* Ga3In3Al2N8 (P3m1): Hartree-Fock calculated minimum vertical band gap 8.486 eV
* Y4SbS3 (Cmmm): DFT (r2SCAN) volumetric mass density 5.110 g cm⁻³, average nearest-neighbour interatomic distance 2.794 angstrom, a-axis lattice constant 8.113 angstrom, b 11.42 angstrom, length of lattice vector c 4.023 angstrom, mean Sb-site bond distance (CN = 6) 2.985 angstrom
* SnGeSb2Te5 (R3m): r²SCAN+rVV10 bulk modulus K 32 GPa
* NbZrHfTe6 (P3m1), +0.8% (0001) biaxial strain: r²SCAN+rVV10 (remark: without LO-TO splitting) highest optical phonon frequency at Γ 234 cm-1
* Al2In3N3P2 (Cm): B3LYP calculated band-gap energy 0.91 eV
* HgHf2Ti (P4/mmm), on the lattice of MgHf2Ti: r²SCAN+SOC average v_F 2.194 10⁵ m/s
* WTiGe2 (P-6m2): vdW-DF3-opt2 mean atomic volume 15.8 Å^3/atom
* OsLaGe3 (I4mm): optB88-vdW+U density of states within about 0.2 eV of the Fermi energy 0.406 states/eV per atom
* AlPd2Nb (P4/mmm), under 2 GPa pressure: hybrid DFT (HSE06) (remark: without LO-TO splitting) highest optical phonon frequency at Γ 314 cm-1
* MnCN2 (R-3m): DFT-PBEsol largest on-site spin moment 4.087 μ_B
* Hg2Ge2P3As (C2): PBEsol+D3(BJ) E_f 0.04 eV atom⁻¹
* CuNbO3 (C2/m), +1.6% biaxial strain in the (001) plane: DFT (r2SCAN) (remark: without LO-TO splitting) highest optical phonon frequency at Γ 888 cm-1
* Ta10AgAu (C2/m): hybrid DFT (HSE06) mean atomic volume 17.9 Å^3/atom
* B2 PdAl (Pm-3m): DFT (r2SCAN) E_f -0.90 eV atom⁻¹ [measured: PdAl (phase not stated): formation enthalpy -0.95 eV/atom]
* VNbGaCrO8 (Cm): DFT (r2SCAN) (remark: doubtful) hole eff. mass (directional harmonic avg.) 4.217 mₑ
* ZnSe (zinc selenide) (R3m): DFT-PBEsol (remark: doubtful) total (electronic + ionic) dielectric constant 10.1 [measured: ZnSe (cubic, F-43m): static permittivity 9.1 (300 K)]